DFT results

Q: What does HSE06 give for a Mn interstitial in α-silicon nitride?
A: The distance from the Mn atom to its nearest neighbour, N (charge -2) is 2.22 Å and the distance from the Mn atom to its nearest neighbour, Si (charge -3) is 2.17 Å.